compound; symmetry; case; theory; result
SrRu2S4O2; C2, #5; ε_biax = +1% in the (001) plane; PBEsol+DMFT; "largest lasting moment of a d shell in the paramagnet 0.251 μB; largest instantaneous moment of a d shell 1.660 μB; mass enhancement of the quasiparticles 1.195"
TaNiAs; P-62m, #189; -; PBEsol+DMFT; "largest lasting moment of a d shell in the paramagnet 0.042 μB; largest instantaneous moment of a d shell 0.981 μB; mass enhancement of the quasiparticles 1.075"
NbTa7; P4/mmm, #123; -; PBEsol+DMFT; "largest lasting moment of a d shell in the paramagnet 0.115 μB; largest instantaneous moment of a d shell 1.732 μB; mass enhancement of the quasiparticles 1.015"
Ni2Ga2Al; P-3m1, #164; -; PBEsol+DMFT; "largest lasting moment of a d shell in the paramagnet 0.000 μB; largest instantaneous moment of a d shell 0.953 μB; mass enhancement of the quasiparticles 1.123"
VSe2; P63/mmc; on the lattice of VS2; PBEsol+DMFT; "largest lasting moment of a d shell in the paramagnet 0.459 μB; largest instantaneous moment of a d shell 1.845 μB; mass enhancement of the quasiparticles 1.441"
SrNbNO2; P4mm, #99; [100]–[001] shear strain: +4.5%; PBEsol+DMFT; "largest lasting moment of a d shell in the paramagnet 0.000 μB; largest instantaneous moment of a d shell 1.455 μB"
FeB2 (iron diboride); Pnma, #62; P = 20 GPa; PBEsol+DMFT; "largest lasting moment of a d shell in the paramagnet 0.058 μB; largest instantaneous moment of a d shell 1.627 μB"
MgCu4Te2Se3; P1, #1; -; PBEsol+DMFT; "largest lasting moment of a d shell in the paramagnet 0.016 μB; largest instantaneous moment of a d shell 0.428 μB; mass enhancement of the quasiparticles 1.009"
CoBiSe; Pmn21; on the lattice of CoBiTe; PBEsol+DMFT; "largest lasting moment of a d shell in the paramagnet 0.394 μB; largest instantaneous moment of a d shell 1.476 μB; mass enhancement of the quasiparticles 1.727"
Mn3Pd2PtNi6; C2/m; -; PBEsol+DMFT; "largest lasting moment of a d shell in the paramagnet 3.730 μB; largest instantaneous moment of a d shell 3.856 μB"
AgZnVS3O; P1, #1; -; PBEsol+DMFT; "largest lasting moment of a d shell in the paramagnet 0.063 μB; largest instantaneous moment of a d shell 1.651 μB"
Mo3AlGa2Sb3; Fmm2, #42; ε_biax = -0.8% in the (100) plane; PBEsol+DMFT; "largest lasting moment of a d shell in the paramagnet 0.058 μB; largest instantaneous moment of a d shell 1.721 μB; mass enhancement of the quasiparticles 1.084"